DFT (r2SCAN) gives the orthorhombic In4IrCa (100) surface (Pmma) (terminated by a half layer of In, with In and CaIrIn beneath) a mean tensile surface stress (τ11 + τ22)/2 of 0.3 N/m.
DFT (r2SCAN) predicts that the orthorhombic Pt2Ge3 (410) surface (Pnma) (Ge-terminated, with Pt beneath) has a mean tensile surface stress (τ11 + τ22)/2 of 0.8 N/m.
r2SCAN+rVV10 gives the monoclinic C16H36Ag2N4O5 (20-1) surface (C2) (H-terminated, with H and CH5N beneath) a mean tensile surface stress (τ11 + τ22)/2 of 0.1 N/m.
DFT (r2SCAN) gives the (100) surface of CuCo2S4 (Fd-3m) (ending in half a plane of Cu over 2 S) a mean tensile surface stress (τ11 + τ22)/2 of 0.0 N/m.